r²SCAN+rVV10 predicts that dicobalt hexacarbonyl tert-butylacetylene adsorbed on α-cristobalite SiO2(101) with 4.9 single silanols per nm² (coverage 0.61 per nm², intact) (remark: this method missed its lab check) has an electronic adsorption energy ΔE_ads, exothermic negative of -0.88 eV. CCSD(T)-corrected RPA+rSE//r²SCAN+rVV10 predicts that GaMe3 adsorbed on Si(111), with one H on each top Si atom (coverage 0.87 per nm², intact) (remark: not checked against measurements) has an electronic adsorption energy ΔE_ads, exothermic negative of -0.35 eV. rev-vdW-DF2//r²SCAN+rVV10 predicts that Mo(NMe2)4 adsorbed on hydroxylated monoclinic HfO2(-111), with 2.3 terminal OH and 2.3 bridging OH per nm² (coverage 0.76 per nm², intact) (remark: not checked against measurements; its spin isn't that in which it was relaxed; not fully relaxed) has an electronic adsorption energy ΔE_ads, exothermic negative of -1.14 eV. r²SCAN+rVV10 gives C2H2 adsorbed on bare α-Al2O3(0001) (coverage 0.73 per nm², intact) an electronic adsorption energy ΔE_ads, exothermic negative of -1.08 eV.